Calculated properties

DFT (r2SCAN) run on tetragonal ordered Hg₀.₆Zn₀.₄S (I-4m2, no. 119) finished: mean electron mass = 0.08 electron masses
hybrid DFT (HSE06) run on KHgN3O6 (R3) (remark: doubtful: two programs disagree under PBEsol) finished: mean electron mass = 0.48 electron masses
DFT (r2SCAN) run on Ag2HfSO6 (Fm-3m), at 7.5 GPa finished: mean electron mass = 0.34 electron masses
DFT (r2SCAN) run on BaLa2Nb2O9 (I4/mmm), -1% uniaxial strain along [100] finished: mean electron mass = 0.45 electron masses